Simulation summary

| Crystal | Space group | System | Method | Remark | Result |
|---|---|---|---|---|---|
| Pt(MeCp)Me3 adsorbed on hydroxylated hexagonal La2O3(0001), with 10.0 OH per nm² | - | undissociated, 0.83 molecules/nm² | HSE06-D3//r2SCAN+rVV10 | not checked against measurements; one of several forms of this termination; the surface is metastable, as it has a lower form | adsorption energy (negative if bound) -1.04 eV |
| Al(N(CH₃)₂)2(Me-amd)* → Al(N(CH₃)₂)(Me-amd)* + N(CH₃)₂* on the Al/Rh-terminated RhAl(110) surface | - | Me-amd: N,N'-dimethylacetamidinate | optB88-vdW//rev-vdW-DF2 | the same calculation in rev-vdW-DF2 missed its lab check; the barrier may be far too high, as the path may not begin at the reactant's lowest pose | activation barrier from the adsorbed reactant 0.92 eV; energy of the transition state relative to the gas-phase reactant -1.79 eV |
| bare ruthenium(0001) | - | reaction AlMe2(OiPr) → AlMe(OiPr)* + Me* (AlMe2(OiPr) = isopropoxodimethylaluminium) at a full inhibitor layer of acetylacetone (enol) (bound by Hacac → C5H7O2* + ½ H2; 2.5 per nm²), less one molecule per cell,, surface cell area 1.57 nm², p = 10 Pa | transition-state theory on rev-vdW-DF2//r2SCAN+rVV10 | not checked against measurements; with estimated vibrations | Arrhenius activation energy of the reaction from the adsorbed state (250 °C) 0.22 eV; log10 of the rate constant of the reaction from the adsorbed state in s⁻¹ (250 °C) 10.9; log10 of the reaction probability per collision (250 °C) 0.0 |
| amorphous gallium-zinc oxide (2:1 Ga:Zn) | - | Ga atom (with a share of the trapped electrons; neighbours O at 1.89, 1.98 and 2.07 Å; nearest metal Ga at 2.64 Å; 1.42 Å from the defect) at an O vacancy (charge 0; the missing O was bonded to 3 Ga; nearest metals Ga at 1.4 Å, Ga at 1.6 Å, Ga at 2.3 Å, Zn at 3.2 Å and Ga at 3.3 Å) | HSE06 ΔSCF on r2SCAN geometries | not checked against measurements; a learned potential made the glass | core-level Ga 2p binding-energy shift (relative to its element's mean in the defect-free film) -0.20 eV |
| RuAl | Pm-3m | interstitial Ar, most stable site, Ar next to 4 Al and 4 Ru | r2SCAN meta-GGA | - | vibrational energy ħω of Ar in the fixed host (lowest of three modes) 32 meV; vibrational energy ħω of Ar in the fixed host (middle of three modes) 32 meV; vibrational energy ħω of Ar in the fixed host (highest of three modes) 42 meV |
| amorphous SiO₂ with 4.1 OH per 100 Å² of surface | - | tetrakis(ethylmethylamido)hafnium adsorbed on a full inhibitor layer of bis(dimethylamino)dimethylsilane (bound by SiMe2(NMe2)2 + H* → SiC4H12N* + C2H7N; 2.1 per nm²), less one molecule per cell,, 1.45 nm² surface unit cell | transition-state theory on rev-vdW-DF2//r2SCAN+rVV10 | not checked against measurements; one patch of a glass that a learned potential made; the reference layer relaxed to a lower form; the slab has a lower form; with estimated vibrations | log10 of the rate constant of molecular desorption in s⁻¹ (150 °C) 11.7 |
| (110)-oriented silicon with hydrogen surface termination outside the reaction site | - | band of the Si-H stretch of SiH bonded to three Si (mixed with the Ge-H stretch of GeH3 bonded to Si; 2 modes per cell) at the reacting site before the step GeH3* → GeH* + H2(g) (at two bonded surface atoms (Si-GeH3 and Si-H)), 1.3 nm² supercell | rev-vdW-DF2 | - | harmonic wavenumber (intensity-weighted mean) 2079 cm-1 |
| gaseous TiCl2(OtBu) | - | name: (tert-butoxo)dichlorotitanium | binary-encounter-Bethe (BEB) theory on Hartree-Fock orbitals with an ωB97M-V threshold | not checked against measurements; Hartree-Fock's electronic state may differ from DFT's | total electron-impact ionization cross section at 10 eV 0.316 Å²; total electron-impact ionization cross section at 12 eV 0.701 Å²; total electron-impact ionization cross section at 15 eV 2.47 Å²; total electron-impact ionization cross section at 20 eV 7.16 Å²; total electron-impact ionization cross section at 30 eV 13.9 Å²; total electron-impact ionization cross section at 50 eV 19.6 Å² |